Simulation summary

## clean (0001) surface of ruthenium, bis(ethylcyclopentadienyl)ruthenium adsorbed on a full inhibitor layer of isopropanol (bound by iPrOH → C3H7O* + ½ H2; 3.8 per nm²), less one molecule per cell,, lateral cell area 1.57 nm², under 10 Pa of gas
transition-state theory on r2SCAN+rVV10 results
remark: not checked against measurements; with estimated vibrations
log10 of the equilibrium fractional coverage by the intact molecule, ignoring reactions (250 °C): -3.2

## monoclinic HfO2 (space group P21/c), interstitial Co, net spin 0 μB at charge -1 and 1 μB at charge -2
DD-r2SCAN results
remark: one charge is never the lowest (negative U); such values missed their lab check
relaxation energy (charge -1, from the geometry of charge -2): 2.03 eV

## gaseous AlH2Br⁺, doublet, cation of: bromodihydridoaluminium
ωB97X-D3(BJ) results
shortest Al-H distance (center to ligand): 1.544 Å
longest Al-H distance (center to ligand): 1.677 Å
Al-Br distance: 2.248 Å
smallest Br-Al-H angle: 71 degrees
largest Br-Al-H angle: 146 degrees
H-Al-H angle: 143 degrees

## amorphous SiO2 surface with an OH density of 4.1 nm⁻², reaction O-H* + Hf(OiPr)4 → O-Hf(OiPr)3* + iPrOH (Hf(OiPr)4 = tetraisopropoxohafnium) at a full inhibitor layer of bis(dimethylamino)dimethylsilane (bound by SiMe2(NMe2)2 + H* → SiC4H12N* + C2H7N; 2.1 per nm²), less one molecule per cell,, lateral cell area 1.45 nm², under 10 Pa of gas
transition-state theory on r2SCAN+rVV10 results
remark: not checked against measurements; one patch of a glass that a learned potential made; the reference layer relaxed to a lower form; the separated products may be too high; the slab has a lower form; with estimated vibrations
Arrhenius activation energy of desorption of the gaseous product (250 °C): 0.87 eV
log10 of the prefactor of desorption of the gaseous product in s⁻¹ (250 °C): 17.6
log10 of the rate constant of desorption of the gaseous product in s⁻¹ (250 °C): 9.2

## pristine tungsten (110) substrate, surface W atom (bonded to 10 W, and to C and W of the adsorbate; level with the adsorbate-free surface's top heavy atom; one of 2 alike) beside the adsorbed product of the step W(CO)6 → W(CO)5* + CO*, adsorbate coverage of 0.88 per nm²
PBEsol ΔSCF on r2SCAN+rVV10 geometries results
remark: its lab check passed, but had no case like this; the product may have lower forms
core-level W 4f7/2 binding energy (from the Fermi level, calibrated to one measured line): 31.18 eV
core-level W 4f7/2 binding-energy shift (relative to the substrate's own line): -0.21 eV

## Co2 cluster adsorbed on the bare (100) surface of distorted cubic TaN, most stable configuration found, no reaction with the surface
RPBE results
remark: the same calculation in r2SCAN+rVV10 missed its lab check; a soft, vacancy-free slab, unlike the real crystal
binding energy per atom against isolated adatoms (positive if bound): 0.32 eV
energy to detach one atom as an isolated adatom: 0.63 eV
energy per atom relative to the bulk metal: 1.52 eV
binding energy per atom against free atoms (positive if bound): 2.83 eV

## near-interface Si dangling bond with two C and one N back-bonds at nitrided SiO2 on 4H-SiC(11-20), 0.6 Å into the 4H-SiC from interface 2, total charge 0, reaction: Si-H + HF → Si-F + H2
r2SCAN+rVV10 + transition-state theory with a kT/h prefactor results
remark: one path at one site in one model; not checked against measurements
log10 of the zero-point-corrected forward rate per second (at 125 °C): -2.3
log10 of the zero-point-corrected forward rate per second (at 400 °C): 4.1
log10 of the zero-point-corrected reverse rate per second (at 125 °C): -11.6
log10 of the zero-point-corrected reverse rate per second (at 400 °C): -1.4

## monoclinic zirconium dioxide, cobalt substitutional on zirconium
r2SCAN with HSE06 band edges results
remark: such peaks were too low in GaN; this method missed its lab check on levels
emission peak if radiative (electron capture at charge -1): 1.84 eV

## a-InGaZnO4 at a low density of 5.53 g/cm³, Ga atom (bonded to 4 O at 1.81 to 1.86 Å) (the 2nd highest in coupling of 3 such), pristine structure from quench run 1
DFT-r2SCAN results
remark: such values missed their lab check; a learned potential made the glass
quadrupole coupling C_Q of ⁷¹Ga: 12.6 MHz
field-gradient asymmetry η: 0.40

## neutral complex [AlF2(OH)(H2O)3] in water, octahedral, spin multiplicity 1
ωB97M-V/SMD//B3LYP-D4 with 12 explicit outer waters results
total intrinsic atomic orbital charge on the outer waters: 0.09 e

## amorphous mixed oxide of indium, gallium and zinc in the atomic proportions 1:2:1, O atom (bonded to 1 In, 1 Ga and 1 Zn; 3.55 Å from the defect) at an O vacancy holding one H (charge -1; as H on metal; the missing O was bonded to 1 In, 2 Ga and 1 Zn; nearest metals Ga at 1.6 Å, In at 1.8 Å, Ga at 2.1 Å, Zn at 2.6 Å and Zn at 3.6 Å)
DFT-r2SCAN results
remark: such values missed their lab check; a learned potential made the glass; metals trap two of the electrons, and in HSE06 such forms are almost never as stable as charge +1; the sign means little, as η is near 1
quadrupole coupling C_Q of ¹⁷O: -4.20 MHz
field-gradient asymmetry η: 0.99

## Co(0001) slab with a N(CH3)3 adsorbate layer, 0.85 nm² surface supercell
rev-vdW-DF2 results
remark: not checked against measurements
mean adsorption energy per adsorbate (negative if bound) (1.2 per nm²): -1.01 eV
mean adsorption energy per adsorbate (negative if bound) (2.4 per nm²): -0.79 eV

## bare silicon (001) surface with a 2×1 reconstruction, band of the Ge-H stretch of GeH bonded to three Si (one mode per cell) at the reacting site after the step SiH3CH3(g) → SiH2CH3* + H* (at neighbouring atoms of two dimers in one row (bare Ge and bare Ge)), 2.4 nm² supercell
DFT-PBEsol results
remark: not checked against measurements; the product may have lower forms; rough, from few k-points
infrared intensity (per cell, summed over both in-plane directions): 63 km/mol

## Rh(211) slab with a CH3C adsorbate layer, 1.07 nm² surface supercell
rev-vdW-DF2 results
work function (5.6 per nm²): 3.80 eV
mean Bader charge per adsorbate (5.6 per nm²): -0.30 e
work function (7.5 per nm²): 3.52 eV
mean Bader charge per adsorbate (7.5 per nm²): -0.30 e
work function (8.4 per nm²): 3.32 eV
mean Bader charge per adsorbate (8.4 per nm²): -0.28 e

## the first intermediate in the aqueous cleavage of the Si-O bond of SiF3-OB(OH)2 (a cluster model of borosilicate glass) by HF with H3O⁺, 3 further explicit waters, etchant at 1 mol/L, its parts already together, associative path; at this point: adduct
B3LYP-D4/C-PCM results
Si-O distance (bond to the leaving group): 1.656 Å

## wurtzite GaN with 50% Er on the cation sublattice, single-domain, fully relaxed Ga24Er24N48 supercell, one special quasi-random structure
DFT-HSE06 results
remark: the same calculation in r2SCAN+rVV10 missed its lab check; uncertain, as one strain is very soft
piezoelectric constant d33: 33.0 pm/V
piezoelectric constant d31: -13.5 pm/V
piezoelectric constant d15: -2.8 pm/V